{"formula": "K2SnTeO6", "sg": "R3", "xc": "r²SCAN shifted to the HSE06 gap", "index of refraction at 589 nm for light polarized perpendicular to the c-axis": 1.77, "index of refraction along c at a wavelength of 589 nm": 1.74}
{"formula": "NaCrP2S6", "sg": "P21/c", "xc": "r²SCAN shifted to the HSE06 gap", "refractive index at 589 nm for light polarized at 7° to a": 2.24, "RI at 589 nm (close to the ab-plane normal)": 2.61, "n (E ∥ b, λ = 589 nm)": 2.71}
{"formula": "C16H20O3", "sg": "#2", "xc": "r²SCAN+rVV10 shifted to the HSE06 gap", "n(589 nm) at 26° from the b axis": 1.56, "refractive index at 589 nm for light polarized at 30° to a": 1.85, "n(589 nm) at 16° from c": 2.15}
{"formula": "K3Ho3US8", "sg": "#166", "xc": "r²SCAN+rVV10 shifted to the HSE06 gap", "index of refraction at 589 nm for light polarized perpendicular to the c-axis": 2.18, "index of refraction along c at a wavelength of 589 nm": 2.02}
{"formula": "AgAs15", "sg": "#2", "xc": "r²SCAN+rVV10 shifted to the HSE06 gap", "n(589 nm) at 42° from c": 4.07, "refractive index at 589 nm for light polarized at 23° to a": 4.24, "n(589 nm) at 23° from the b axis": 4.25}
{"formula": "Rb3Nd2TbTe6", "sg": "#12", "xc": "r²SCAN+rVV10 shifted to the HSE06 gap", "index of refraction at 589 nm for light polarized perpendicular to the ab-plane": 2.59, "n (E ∥ b, λ = 589 nm)": 2.90, "RI at 589 nm (along a)": 2.90}
{"formula": "K3La3CeSe8", "sg": "R-3m", "xc": "r²SCAN+rVV10 shifted to the HSE06 gap", "index of refraction at 589 nm for light polarized perpendicular to the c-axis": 2.56, "index of refraction along c at a wavelength of 589 nm": 2.23}
{"formula": "LuSBr", "sg": "#59", "xc": "r²SCAN+rVV10 shifted to the HSE06 gap", "RI at 589 nm (along a)": 2.24, "n (E ∥ b, λ = 589 nm)": 2.28, "index of refraction along c at a wavelength of 589 nm": 2.14}
{"formula": "Pb3As2Te2S4", "sg": "R-3m", "xc": "r²SCAN shifted to the HSE06 gap + spin-orbit coupling", "index of refraction at 589 nm for light polarized perpendicular to the c-axis": 5.85, "index of refraction along c at a wavelength of 589 nm": 5.58}
{"formula": "CaZnOSe", "sg": "#36", "xc": "r²SCAN shifted to the HSE06 gap", "RI at 589 nm (along a)": 2.33, "n (E ∥ b, λ = 589 nm)": 2.20, "index of refraction along c at a wavelength of 589 nm": 2.19}
{"formula": "Li2TlAgCl6", "sg": "#146", "xc": "r²SCAN shifted to the HSE06 gap", "index of refraction at 589 nm for light polarized perpendicular to the c-axis": 2.15, "index of refraction along c at a wavelength of 589 nm": 2.18}
{"formula": "CaPb2SnCl8", "sg": "#10", "xc": "r²SCAN+rVV10 shifted to the HSE06 gap", "n(589 nm) at 24° from c": 2.03, "refractive index at 589 nm for light polarized at 24° to a": 2.05, "n (E ∥ b, λ = 589 nm)": 2.07}